DFT results

| Crystal | Symmetry | System | Theory | Remark | Result |
|---|---|---|---|---|---|
| Ti6Li2O13 | #12 | mobile electrons | HSE06+SOC | The electrons are so heavy that they may hop rather than move in bands, which the calculation assumes | 300 K Seebeck coefficient when doped to 1e+18 carriers per cubic centimeter -785 μV K⁻¹; 300 K Seebeck coefficient when doped to 1e+19 carriers per cubic centimeter -586 μV K⁻¹; 300 K Seebeck coefficient when doped to 1e+20 carriers per cubic centimeter -388 μV K⁻¹; 300 K Seebeck coefficient when doped to 1e+21 carriers per cubic centimeter -186 μV K⁻¹ |
| AgMgSb | #120 | - | r²SCAN | - | maximum longitudinal piezoelectric modulus e 0.25 C m⁻²; largest longitudinal piezoelectric modulus d 3.6 pC/N; maximum piezoelectric strain constant in shear 6.7 pC/N; magnitude of d_h 0.0 pC/N; highest longitudinal piezoelectric coefficient g 12.9 mV m/N; square of the maximum thickness-mode electromechanical coupling factor 0.2 % |